Compound; System; Theory; Remark; Defect-induced initial-state Hf 4f core-level shift for one atom 2.0 Å from the defect center [eV]; Defect-induced initial-state Hf 4f core-level shift for one atom 2.1 Å from the defect center [eV]; Defect-induced initial-state Ti 2p core-level shift for one atom 2.2 Å from the defect center [eV]; Defect-induced O 1s XPS binding energy shift in the initial-state approximation for the one atom of the lower-valued of 2 types located 2.7 Å from the center of the defect [eV]; Change in O 1s binding energy on introducing the defect (initial-state model, single atom, higher in value of 2 kinds of site 2.7 Å from the defect centre) [eV]; Change in O 1s binding energy on introducing the defect (initial-state model, 2-atom average at 2.8 Å from the defect centre) [eV]
MIM capacitor with TiN(001) electrodes, amorphous HfO₂ and amorphous SiO₂ dielectrics and 1.7 added O per nm²; "H on O's site (2.1 Å into the amorphous HfO2 from the electrode's outer plane; nearest its centre are H at 0.0 Å, Hf at 2.0 Å and Hf at 2.1 Å) in a stack"; PBEsol on r2SCAN geometries; "atoms' shifts narrowly missed their lab check; one small model of the interface"; 0.49; 0.07; -0.28; 0.12; 0.23; 0.17